Simulation summary

When an O atom (neighbours In at 2.21 Å (which has 5 O), In at 2.29 Å (5 O), In at 2.31 Å (5 O), In at 2.39 Å (5 O); 1.84 Å from the defect) at an O vacancy (charge +2; the missing O was bonded to 4 In and 1 Zn; nearest metals In at 2.3 Å, In at 2.3 Å, Zn at 2.4 Å, In at 2.4 Å and In at 2.5 Å) in amorphous InZnO_x (In/Zn = 2/1) is calculated with LAK ΔSCF on r²SCAN geometries (remark: not checked against measurements; a learned potential made the glass; without the cell's charged background, about 0.2 eV higher per unit of positive charge), the O 1s core-level binding energy shift relative to the O average in the defect-free film is 0.53 eV.

When the Cl-decorated V_O near the interface between the (100) face of orthorhombic Hf0.5Zr0.5O2 and amorphous Al2O3 (0.0 Å deep in a-Al2O3, measured from interface 1) is calculated with r²SCAN (remark: one site in one model; shallow levels aren't counted), the q_stable at EF = E_VBM of orthorhombic Hf0.5Zr0.5O2 is 2 e and the lowest-formation-energy charge state at the CBM of orthorhombic Hf0.5Zr0.5O2 is -1 e.

When the reaction CH3* + H* → CH4(g) (recombinative desorption) at two bonded surface atoms (Al-CH3 and As-H) on AlAs(110) slab, otherwise clean (in-plane supercell area of 1.36 nm²) is calculated with r²SCAN+rVV10 (remark: its k-points omit Γ, so the gap may be too wide), the calculated pre-reaction bandgap of the thin slab with surface states included is 1.89 eV, the calculated electronic gap of the thin slab model with its surface states in the TS structure is 1.92 eV and the calculated thin-slab Eg including surface states after reaction and desorption of any gaseous byproduct is 1.85 eV.

We ran r²SCAN on planar-constrained layered-hexagonal ZnO:S (S on 4.17% of anion sites) (σ = 0, Zn48O46S2 supercell) (remark: not checked against measurements) and found that its total energy difference with respect to the wurtzite phase is 140.9 meV per formula unit.